Computed values

formula  symmetry  method  volume [Å³/atom]
Nb6PbTi  Amm2  DFT (PBEsol)  18.0